Computed values

When Ag at the symmetric (11-24)[1-100] tilt GB in Ru (hcp) (1.55 solute atoms per nm²) is calculated with r2SCAN (remark: this method missed its lab check), the segregation energy from its most stable site in bulk Ru (negative if bound) (most stable site) is -1.25 eV.